First-principles data

ordered WS0.5Se1.5 (space group P3m1), neutral selenium vacancy (site 3 of 3), 24-atom cell, from the pure elements | PET-OMat-S+D3(BJ) (machine-learned potential) | defect formation enthalpy ΔHf 3.28 eV
MoVS3Te (space group P3m1) | HSE03 | largest single-site spin moment (m_max) 1.066 μB
ordered Cd0.25Hg0.75I2 (space group P-42m), neutral iodine vacancy (next to 2 Hg), 24-atom cell | PBE+D3(BJ) | mean outward displacement of first-shell atoms from the defect site 0.536 Å | maximum host-atom displacement 0.544 Å
CuAu-ordered Al0.5Ga0.5As (space group P-4m2), neutral antisite aluminum on the gallium sublattice, 32-atom cell, from the pure elements | DFT-PBE | defect formation enthalpy ΔHf -0.29 eV
Pt3SeS5 (space group R3) | PBE+D3(BJ) | formation energy from the elements -0.44 eV per atom
spinel magnesium cobaltite, neutral cobalt vacancy, 28-atom cell | DFT-PBE | total spin magnetic moment of the cell 3 μB | largest single-site spin moment (m_max) 0.393 μB
TiSnSi2O8 (space group P3m1) | DFT-PBEsol (remark: doubtful: the cell and its end members may not have kept one structure) | mixing energy relative to TiSi3O8 and TiSn3O8 in the P3m1 structure -3.388 meV/atom
ordered CdSe0.75Te0.25 (space group Cm), bromine at the selenium position (site 2 of 3), 1 in 12 | DFT-PBE (remark: doubtful: it includes the strain energy of another functional's geometry) | substitution energy 0.46 eV